Calculated properties

According to r2SCAN, an O atom (bonded to 1 In, 1 Ga and 1 Zn; 3.34 Å from the defect) at interstitial H (charge +1; as a hydroxyl; nearest metals Ga at 2.3 Å, Ga at 2.6 Å, In at 2.8 Å, In at 3.1 Å and In at 3.1 Å) in a-InGaZnO₄ obtained at a quenching rate of 3 K ps⁻¹ (remark: such values missed their lab check; a learned potential made the glass) has a C_Q (e²qQ/h) of ¹⁷O of 5.57 MHz and an asymmetry parameter η of the electric field gradient tensor of 0.17.